First-principles data

LiSr3TcO6 (R-3c, #167) by DFT-r2SCAN => electric field gradient (EFG) Vzz at oxygen nuclei 4.22 ×10²¹ V/m², asymmetry parameter of the electric field gradient at O 0.08, unsigned quadrupole coupling constant (QCC) of O 2.61 MHz, frequency of the uppermost O NQR line 0.782 MHz
CsHgScI6 (C2, #5) by r2SCAN+rVV10 => electric field gradient (EFG) Vzz at cesium nuclei 2.50 ×10²¹ V/m², asymmetry parameter of the electric field gradient at Cs 0.35, unsigned quadrupole coupling constant (QCC) of Cs 0.207 MHz, frequency of the uppermost Cs NQR line 0.044 MHz, electric field gradient (EFG) Vzz at scandium nuclei -2.94 ×10²¹ V/m², asymmetry parameter of the electric field gradient at Sc 0.02
RbY2AgTe4 (Cmcm) by r2SCAN+rVV10 => electric field gradient (EFG) Vzz at yttrium nuclei 0.89 ×10²¹ V/m², asymmetry parameter of the electric field gradient at Y 0.08
Ag2Zr(BO3)2 (C2/m, #12) by DFT-r2SCAN => electric field gradient (EFG) Vzz at boron nuclei 2.70 ×10²¹ V/m², asymmetry parameter of the electric field gradient at B 0.08, unsigned quadrupole coupling constant (QCC) of B 2.65 MHz, frequency of the uppermost B NQR line 1.33 MHz
Ta2NbIn (P4/mmm, #123) by DFT-r2SCAN => electric field gradient (EFG) Vzz at tantalum nuclei -24.4 ×10²¹ V/m², asymmetry parameter of the electric field gradient at Ta 0.00, unsigned quadrupole coupling constant (QCC) of Ta 1872 MHz, frequency of the uppermost Ta NQR line 401 MHz, electric field gradient (EFG) Vzz at niobium nuclei -4.30 ×10²¹ V/m², asymmetry parameter of the electric field gradient at Nb 0.00
CsNaBa2I6 (R3, #146) by r2SCAN+rVV10 => electric field gradient (EFG) Vzz at cesium nuclei 4.45 ×10²¹ V/m², asymmetry parameter of the electric field gradient at Cs 0.00, unsigned quadrupole coupling constant (QCC) of Cs 0.369 MHz, frequency of the uppermost Cs NQR line 0.079 MHz, electric field gradient (EFG) Vzz at sodium nuclei -0.036 ×10²¹ V/m², asymmetry parameter of the electric field gradient at Na 0.00
YZr2Zn2 (Cmcm, #63) by DFT-r2SCAN => electric field gradient (EFG) Vzz at yttrium nuclei 5.26 ×10²¹ V/m², asymmetry parameter of the electric field gradient at Y 0.78
Ba3LaInW2O12 (R3m, #160) by DFT-r2SCAN => electric field gradient (EFG) Vzz at lanthanum nuclei -4.78 ×10²¹ V/m², asymmetry parameter of the electric field gradient at La 0.00, unsigned quadrupole coupling constant (QCC) of La 23.8 MHz, frequency of the uppermost La NQR line 5.10 MHz, electric field gradient (EFG) Vzz at indium nuclei -0.98 ×10²¹ V/m², asymmetry parameter of the electric field gradient at In 0.00